When ZnO (P63mc) with I on 1.39% of the O sites (5.9×10²⁰ cm⁻³) (periodic array of neutral dopants, at the undoped r2SCAN lattice, no spin-orbit coupling) is calculated with r2SCAN meta-GGA (remark: not checked against measurements), the M_rms·V_cell for dopant scattering of electrons (q = 0.40 Å⁻¹, states 0.54 eV from E_c) is 75 eV Å³.
We ran TASK on r2SCAN geometries on 4H-SiC (P63mc) doped with 7.6×10²⁰ cm⁻³ Ti (1.56% of the Si sublattice) (uncharged dopants in a regular array, each on a quasi-cubic site next to 4 carbon atoms, r2SCAN lattice as before doping, 3m symmetry at the dopant, SOC ignored) (remark: not checked against measurements; another form is close in energy, and other methods may prefer it) and found that its M_rms·V_cell for dopant scattering of electrons (q = 1.18 Å⁻¹, states 0.00 eV from E_c) is 42 eV Å³.
When substitutionally Hf-doped MgZnO₂ (Pmc21), Hf_Mg on 3.12% of the Mg sites, 6.6×10²⁰ cm⁻³ (neutral dopants arranged periodically in an ordered alloy, fixed undoped r2SCAN cell, without spin-orbit interaction) is calculated with r2SCAN meta-GGA (remark: not checked against measurements), the M_rms·V_cell for dopant scattering of electrons (q = 0.56 Å⁻¹, states 0.78 eV from E_c) is 100 eV Å³.
When anatase TiO₂ (I41/amd) containing 9.1×10²⁰ cm⁻³ substitutional Cl on O sites (1.56% site fraction) (periodic neutral dopants, r2SCAN lattice of the undoped material, dopant site symmetry m, SOC not included) is calculated with r2SCAN meta-GGA (remark: not checked against measurements; another form is close in energy, and other methods may prefer it), the M_rms·V_cell for dopant scattering of electrons (q = 0.66 Å⁻¹, states 0.12 eV from E_c) is 30 eV Å³.
When BAs (space group F-43m) doped with 5.7×10²⁰ cm⁻³ Ge occupying 1.56% of the B sublattice (non-SOC calculation, ordered array of neutral impurities, host at its undoped r2SCAN lattice constants) is calculated with HSE06 on r2SCAN geometries (remark: not checked against measurements), the M_rms·V_cell for dopant scattering of electrons (q = 0.66 Å⁻¹, states 0.01 eV from E_c) is 10 eV Å³.
We ran HSE06 on r2SCAN geometries on beta-Ga₂O₃ (C2/m) containing 3.2×10²¹ vanadium atoms per cubic centimeter in place of 8.33% of its gallium atoms (r2SCAN cell dimensions of the dopant-free crystal, periodic neutral dopants on 6-coordinate sites with O ligands, spin-orbit effects excluded) (remark: not checked against measurements) and found that its M_rms·V_cell for dopant scattering of electrons (q = 0.87 Å⁻¹, states 1.74 eV from E_c) is 23 eV Å³.
We ran LAK on r2SCAN geometries on In2O3 (Ia-3) with Se on 2.08% of the O sites (9.5×10²⁰ cm⁻³) (periodic array of neutral dopants, at the undoped r2SCAN lattice, no spin-orbit coupling) (remark: not checked against measurements) and found that its M_rms·V_cell for dopant scattering of electrons (q = 0.62 Å⁻¹, states 1.21 eV from E_c) is 27 eV Å³.
We ran LAK on r2SCAN geometries on Ge (Fd-3m) doped with 0.781 at.% substitutional Ti (3.4×10²⁰ cm⁻³) (neutral dopants on a regular lattice, r2SCAN cell of the dopant-free crystal, SOC off, L valley used for the CBM) (remark: not checked against measurements) and found that its M_rms·V_cell for dopant scattering of electrons (q = 0.96 Å⁻¹, states 0.02 eV from E_c) is 83 eV Å³.
We ran r2SCAN meta-GGA on MgZnO₂(Pmc21):Ce_Zn 6.25%, 1.3×10²¹ cm⁻³ (neutral dopants arranged periodically in an ordered alloy, fixed undoped r2SCAN cell, without spin-orbit interaction) (remark: not checked against measurements; dopant states pin the Fermi level, so the carrier count is an estimate) and found that its M_rms·V_cell for dopant scattering of electrons (q = 0.74 Å⁻¹, states 1.26 eV from E_c) is 36 eV Å³.
When rutile GeO2 (P42/mnm) with F on 2.08% of the O sites (1.5×10²¹ cm⁻³) (periodic array of neutral dopants, at the undoped r2SCAN lattice, no spin-orbit coupling) is calculated with HSE06 on r2SCAN geometries (remark: not checked against measurements), the M_rms·V_cell for dopant scattering of electrons (q = 0.73 Å⁻¹, states 1.54 eV from E_c) is 30 eV Å³.
When Mo_Zn-doped Zn₂SnO₄ (P₄₁₂₂) at 6.25% site fraction, 1.5×10²¹ Mo/cm³ (r2SCAN cell dimensions of the dopant-free crystal, periodic neutral dopants on 6-coordinate sites with O ligands, spin-orbit effects excluded) is calculated with r2SCAN meta-GGA (remark: not checked against measurements), the M_rms·V_cell for dopant scattering of electrons (q = 0.81 Å⁻¹, states 1.69 eV from E_c) is 11 eV Å³.
We ran TASK on r2SCAN geometries on 4H-SiC (P63mc) doped with lead to 1.3×10²¹ cm⁻³ (2.78% of the carbon sites) (neutral impurity under periodic boundary conditions, hexagonal-layer site surrounded by 4 Si, site-symmetry group 3m, cell held at the undoped r2SCAN lattice, without spin-orbit coupling) (remark: not checked against measurements; another form is close in energy, and other methods may prefer it) and found that its M_rms·V_cell for dopant scattering of electrons (q = 0.79 Å⁻¹, states 0.40 eV from E_c) is 94 eV Å³.
We ran LAK on r2SCAN geometries on Ce_Sn-doped Zn₂SnO₄ (P₄₁₂₂) at 12.5% site fraction, 1.5×10²¹ Ce/cm³ (non-SOC calculation, ordered array of neutral impurities, host at its undoped r2SCAN lattice constants) (remark: not checked against measurements) and found that its M_rms·V_cell for dopant scattering of electrons (q = 0.81 Å⁻¹, states 1.69 eV from E_c) is 35 eV Å³.
When In_Zn-doped Zn₂SnO₄ (P₄₁₂₂) at 6.25% site fraction, 1.5×10²¹ In/cm³ (ordered array of neutral impurities, 6 nearest-neighbor O, pure host's r2SCAN lattice, local symmetry 2, spin-orbit coupling neglected) is calculated with r2SCAN meta-GGA (remark: not checked against measurements; another form is close in energy, and other methods may prefer it), the M_rms·V_cell for dopant scattering of electrons (q = 0.81 Å⁻¹, states 1.69 eV from E_c) is 35 eV Å³.
We ran r2SCAN meta-GGA on GaSb (space group F-43m) doped with 5.5×10²⁰ cm⁻³ B occupying 3.12% of the Ga sublattice (periodic impurity array (q = 0), undoped r2SCAN+rVV10 latt. params., w/o SOC) (remark: not checked against measurements) and found that its M_rms·V_cell for dopant scattering of electrons (q = 0.89 Å⁻¹, states 0.14 eV from E_c) is 100 eV Å³.
When InGaZnO4 (R3m) with La on 6.25% of the In sites (7.7×10²⁰ cm⁻³) (crystal with Ga and Zn in separate layers, periodic array of neutral dopants, at the undoped r2SCAN lattice, no spin-orbit coupling) is calculated with r2SCAN meta-GGA (remark: not checked against measurements), the M_rms·V_cell for dopant scattering of electrons (q = 0.60 Å⁻¹, states 1.09 eV from E_c) is 30 eV Å³.
When InAs (space group F-43m) doped with 2.8×10²⁰ cm⁻³ P occupying 1.56% of the As sublattice (periodic impurity array (q = 0), undoped r2SCAN+rVV10 latt. params., w/o SOC) is calculated with TASK on r2SCAN geometries (remark: not checked against measurements), the M_rms·V_cell for dopant scattering of electrons (q = 0.45 Å⁻¹, states 1.25 eV from E_c) is 17 eV Å³.
When SrTiO₃ in the cubic Pm-3m structure with 6.25% of the Ti atoms replaced by Sb (1.0×10²¹ cm⁻³) (non-SOC calculation, ordered array of neutral impurities, host at its undoped r2SCAN lattice constants) is calculated with r2SCAN meta-GGA (remark: not checked against measurements; forms that distort the whole host were lower), the M_rms·V_cell for dopant scattering of electrons (q = 0.80 Å⁻¹, states 0.09 eV from E_c) is 41 eV Å³.
We ran TASK on r2SCAN geometries on chlorine-doped α-Ga₂O₃ (R-3c), 4.17% O-site substitution, 2.6×10²¹ cm⁻³ (non-SOC calculation, ordered array of neutral impurities, host at its undoped r2SCAN lattice constants) (remark: not checked against measurements) and found that its M_rms·V_cell for dopant scattering of electrons (q = 0.86 Å⁻¹, states 1.91 eV from E_c) is 5 eV Å³.
When In-site-doped In₂O₃ (Ia-3) with [La]/([La] + [In]) = 1.56% (4.8×10²⁰ cm⁻³) (ordered array of neutral impurities, 6 nearest-neighbor O, pure host's r2SCAN lattice, local symmetry 2, spin-orbit coupling neglected) is calculated with LAK on r2SCAN geometries (remark: not checked against measurements; another form is close in energy, and other methods may prefer it), the M_rms·V_cell for dopant scattering of electrons (q = 0.54 Å⁻¹, states 0.99 eV from E_c) is 50 eV Å³.
We ran LAK on r2SCAN geometries on rutile GeO₂ (P42/mnm) doped with Sb on 4.17% of the Ge sites (1.5×10²¹ cm⁻³) (non-SOC calculation, ordered array of neutral impurities, host at its undoped r2SCAN lattice constants) (remark: not checked against measurements) and found that its M_rms·V_cell for dopant scattering of electrons (q = 0.73 Å⁻¹, states 1.54 eV from E_c) is 90 eV Å³.
When InAs (space group F-43m) doped with 2.8×10²⁰ cm⁻³ Sb occupying 1.56% of the As sublattice (periodic impurity array (q = 0), undoped r2SCAN+rVV10 latt. params., w/o SOC) is calculated with TASK on r2SCAN geometries (remark: not checked against measurements), the M_rms·V_cell for dopant scattering of electrons (q = 0.45 Å⁻¹, states 1.25 eV from E_c) is 58 eV Å³.
We ran TASK on r2SCAN geometries on GaN (space group P63mc) doped with 1.2×10²¹ cm⁻³ Y (2.78% of the Ga sublattice) (non-SOC calculation, ordered array of neutral impurities, host at its undoped r2SCAN lattice constants) (remark: not checked against measurements) and found that its M_rms·V_cell for dopant scattering of electrons (q = 0.61 Å⁻¹, states 1.21 eV from E_c) is 30 eV Å³.
We ran TASK on r2SCAN geometries on MgZnO₂(Pmc21):F_O 6.25%, 2.6×10²¹ cm⁻³ (ordered alloy, periodic array of neutral dopants, site beside 2 Mg and 2 Zn, at the undoped r2SCAN lattice, site symmetry m, no spin-orbit coupling) (remark: not checked against measurements; another form is close in energy, and other methods may prefer it) and found that its M_rms·V_cell for dopant scattering of electrons (q = 0.96 Å⁻¹, states 1.88 eV from E_c) is 24 eV Å³.
When AlN (space group P63mc) doped with 1.3×10²¹ cm⁻³ B (2.78% of the Al sublattice) (non-SOC calculation, ordered array of neutral impurities, host at its undoped r2SCAN lattice constants) is calculated with r2SCAN meta-GGA (remark: not checked against measurements), the M_rms·V_cell for dopant scattering of electrons (q = 0.63 Å⁻¹, states 0.80 eV from E_c) is 39 eV Å³.
We ran HSE06 on r2SCAN geometries on β-Ga₂O₃ (C2/m) with 4.17% Se occupancy of the Ga sublattice (N_Se = 1.6×10²¹ cm⁻³) (periodically repeated neutral dopants, site with 4 O neighbors and point symmetry m, r2SCAN lattice constants of the pristine host, no SOC) (remark: not checked against measurements; another form is close in energy, and other methods may prefer it) and found that its M_rms·V_cell for dopant scattering of electrons (q = 0.67 Å⁻¹, states 1.21 eV from E_c) is 62 eV Å³.
We ran TASK on r2SCAN geometries on the F-43m phase of ZnTe with Al-for-Zn substitution at 6.25% of the Zn positions (doping level 1.1×10²¹ cm⁻³) (periodic impurity array (q = 0), undoped r2SCAN+rVV10 latt. params., w/o SOC) (remark: not checked against measurements) and found that its M_rms·V_cell for dopant scattering of electrons (q = 1.03 Å⁻¹, states 0.39 eV from E_c) is 18 eV Å³.
We ran LAK on r2SCAN geometries on InP (space group F-43m) doped with 3.1×10²⁰ cm⁻³ Y occupying 1.56% of the In sublattice (periodic impurity array (q = 0), undoped r2SCAN+rVV10 latt. params., w/o SOC) (remark: not checked against measurements) and found that its M_rms·V_cell for dopant scattering of electrons (q = 0.93 Å⁻¹, states 0.88 eV from E_c) is 75 eV Å³.
We ran TASK on r2SCAN geometries on anatase TiO₂ (I41/amd) containing 9.1×10²⁰ cm⁻³ substitutional Sb on Ti sites (3.12% site fraction) (non-SOC calculation, ordered array of neutral impurities, host at its undoped r2SCAN lattice constants) (remark: not checked against measurements) and found that its M_rms·V_cell for dopant scattering of electrons (q = 0.66 Å⁻¹, states 0.12 eV from E_c) is 36 eV Å³.
We ran TASK on r2SCAN geometries on GaAlAs₂:Te (P-4m2, [Te] = 3.4×10²⁰ cm⁻³, 1.56% of As sites) (neutral dopants arranged periodically in an ordered alloy, fixed undoped r2SCAN cell, without spin-orbit interaction) (remark: not checked against measurements) and found that its M_rms·V_cell for dopant scattering of electrons (q = 1.11 Å⁻¹, states 0.00 eV from E_c) is 14 eV Å³.
We ran HSE06 on r2SCAN geometries on AlN (space group P63mc) doped with 1.3×10²¹ cm⁻³ Tl (2.78% of the Al sublattice) (non-SOC calculation, ordered array of neutral impurities, host at its undoped r2SCAN lattice constants) (remark: not checked against measurements) and found that its M_rms·V_cell for dopant scattering of electrons (q = 0.63 Å⁻¹, states 0.80 eV from E_c) is 48 eV Å³.
We ran r2SCAN meta-GGA on InGaZnO4 (R3m) with Nb on 6.25% of the In sites (7.7×10²⁰ cm⁻³) (crystal with Ga and Zn in separate layers, periodic array of neutral dopants, at the undoped r2SCAN lattice, site symmetry 3m, no spin-orbit coupling) (remark: not checked against measurements; another form is close in energy, and other methods may prefer it; its carriers are neither clearly free nor bound) and found that its M_rms·V_cell for dopant scattering of electrons (q = 0.60 Å⁻¹, states 1.09 eV from E_c) is 53 eV Å³.